Simulation summary

LDA predicts that a neutral vacant Cr site (Va_Cr) in rhombohedral Tl2Cr2PbO8 (space group R-3m, no. 166) (26-atom supercell, referenced to the pure elements) (remark: doubtful: it includes the strain energy of another functional's geometry) has an E_form of 10.64 eV.
optB88-vdW predicts that a neutral Y antisite on the Ir site (Y_Ir) in tetragonal Y2IrRh (space group P4/mmm, no. 123) (32-atom supercell, referenced to the pure elements) (remark: doubtful: it includes the strain energy of another functional's geometry) has an E_form of 2.89 eV.
PBEsol predicts that a neutral vacant Sn site (Va_Sn) (site 4 of 8) in trigonal Sn8Ge7Si (space group P3m1, no. 156) (48-atom supercell, referenced to the pure elements) has an E_form of 0.56 eV.
HSE06 gives a neutral Y antisite on the Na site (Y_Na) (site 2 of 2) in rhombohedral KNa2YCl6 (space group R3, no. 146) (30-atom supercell, referenced to the pure elements) (remark: doubtful: it includes the strain energy of another functional's geometry) an E_form of 2.33 eV.
rev-vdW-DF2 predicts that a neutral Si antisite on the Ga site (Si_Ga) in hexagonal BaCaGa2Si2 (space group P63/mmc, no. 194) (36-atom supercell, referenced to the pure elements) (remark: doubtful: it includes the strain energy of another functional's geometry) has an E_form of 0.22 eV.
r²SCAN+D3(BJ) gives a neutral Hf antisite on the Al site (Hf_Al) in monoclinic Hf6MoAl (space group C2/m, no. 12) (32-atom supercell, referenced to the pure elements) (remark: doubtful: it includes the strain energy of another functional's geometry) an E_form of 2.38 eV.
r2SCAN gives a neutral vacant Pt site (Va_Pt) (site 3 of 3) in tetragonal Ca2Pt4AgGa3 (space group P-4m2, no. 115) (40-atom supercell, referenced to the pure elements) an E_form of 1.20 eV.
PBEsol gives a neutral vacant Ag site (Va_Ag) (next to 3 S and 1 Se) in monoclinic Ag2TeS2Se (space group Cc, no. 9) (48-atom supercell, referenced to the pure elements) an E_form of 0.72 eV.
PET-OMat-S (machine-learned potential) gives a neutral vacant Mo site (Va_Mo) in orthorhombic W3Mo2GeSi9 (space group Fmm2, no. 42) (45-atom supercell, referenced to the pure elements) an E_form of 3.71 eV.
PET-OMAD-S (machine-learned potential) gives a neutral Cu antisite on the Au site (Cu_Au) in tetragonal Pd5Au2Cu (space group I4/mmm, no. 139) (32-atom supercell, referenced to the pure elements) an E_form of 0.11 eV.
r²SCAN+rVV10 predicts that a neutral vacant In site (Va_In) (site 2 of 7) in trigonal In7GaTe3Se5 (space group P3m1, no. 156) (48-atom supercell, referenced to the pure elements) (remark: doubtful: it includes the strain energy of another functional's geometry) has an E_form of 2.12 eV.
r2SCAN gives a neutral vacant Cr site (Va_Cr) in tetragonal CrTi3C2N2 (space group P4mm, no. 99) (32-atom supercell, referenced to the pure elements) an E_form of 2.77 eV.
r²SCAN+SOC gives a neutral S-on-Pd antisite in Pd3Bi2S2 (space group I213) (28-atom cell, from the pure elements) (remark: doubtful: it includes the strain energy of another functional's geometry) an E_form of 1.88 eV.
HSE06 predicts that a neutral C interstitial in SrMoNiP2 (space group I-4m2) (25-atom cell, from the pure elements) (remark: doubtful: it includes the strain energy of another functional's geometry) has an E_form of 1.20 eV.
r²SCAN+rVV10 gives a neutral Sb antisite on the In site (Sb_In) (site 2 of 3) in monoclinic In6As5Sb (space group C2, no. 5) (36-atom supercell, referenced to the pure elements) (remark: doubtful) an E_form of 1.90 eV.
MACE-MPA-0 (machine-learned potential) predicts that a neutral Pd vacancy (next to 4 Pd, 1 Ti and 9 Zn) in TiPd2Zn3 (space group P4mm) (24-atom cell, from the pure elements) has an E_form of 1.56 eV.